With DFT-r2SCAN, we obtain for F on O's site next to interstitial H in α-SnO [P4/nmm] (charge 0) (remark: such values missed their lab check, which had only other elements) an initial-state Sn 3d binding-energy shift from the perfect crystal (mean over 2 atoms 2.3 Å from the defect's centre) of -0.05 eV, an initial-state Sn 3d binding-energy shift from the perfect crystal (mean over 2 atoms 2.5 Å from the defect's centre) of -0.02 eV, an initial-state Sn 3d binding-energy shift from the perfect crystal (mean over 2 atoms 4.2 Å from the defect's centre) of -0.01 eV, an initial-state Sn 3d binding-energy shift from the perfect crystal (mean over 2 atoms 4.3 Å from the defect's centre) of -0.08 eV and an initial-state Sn 3d binding-energy shift from the perfect crystal (mean over 2 atoms 4.4 Å from the defect's centre) of 0.07 eV.